According to DFT (PBEsol), the (110) facet of TiTaC2 (P4/mmm, tetragonal) (film 4.4 angstroms in thickness) has a density of states within about 0.2 eV of the Fermi energy of 0.361 states/eV per atom.
According to DFT (PBE), a neutral nitrogen vacancy (next to 2 Nb and 4 Ta) in Nb2TaN3 (Amm2, orthorhombic) (relative to the pure elements, supercell of 30 atoms) (remark: doubtful: it includes the strain energy of another functional's geometry) has a formation energy E_f of 4.91 eV.